{"compound": "monoclinic perovskite BiMnO3", "space_group": "C2/c", "method": "r2SCAN+U with the gap of HSE06, with independent particles", "k (film, λ = 193 nm)": 1.36, "optical constant n of the film at a wavelength of 193 nm": 2.99}
{"compound": "GdFe5Si3", "space_group": "P4/mmm", "method": "r2SCAN, with independent particles", "k (film, λ = 193 nm)": 1.87, "optical constant n of the film at a wavelength of 193 nm": 2.01, "thickness for OD 3 at 193 nm [nm]": 57}
{"compound": "SrIr2In2", "space_group": "I4/mmm", "method": "r2SCAN+rVV10, with independent particles", "k (film, λ = 193 nm)": 1.48, "optical constant n of the film at a wavelength of 193 nm": 1.58}
{"compound": "La2CuIn8", "space_group": "P4/mmm", "method": "r2SCAN, with independent particles", "k (film, λ = 193 nm)": 2.02, "optical constant n of the film at a wavelength of 193 nm": 0.69, "thickness for OD 3 at 193 nm [nm]": 57}
{"compound": "TiWCu", "space_group": "P4/nmm", "method": "r2SCAN, with independent particles", "k (film, λ = 193 nm)": 2.77, "optical constant n of the film at a wavelength of 193 nm": 1.47, "thickness for OD 3 at 193 nm [nm]": 39}
{"compound": "Ca12MgZn5", "space_group": "Immm", "method": "r2SCAN, with independent particles", "k (film, λ = 193 nm)": 1.38, "optical constant n of the film at a wavelength of 193 nm": 0.73, "thickness for OD 3 at 193 nm [nm]": 84}
{"compound": "MgFeP", "space_group": "P4/nmm", "method": "r2SCAN, with independent particles", "k (film, λ = 193 nm)": 2.24, "optical constant n of the film at a wavelength of 193 nm": 1.93, "thickness for OD 3 at 193 nm [nm]": 47}
{"compound": "MnZn8", "space_group": "I4/mmm", "method": "r2SCAN, with independent particles", "k (film, λ = 193 nm)": 2.01, "optical constant n of the film at a wavelength of 193 nm": 0.43, "thickness for OD 3 at 193 nm [nm]": 59}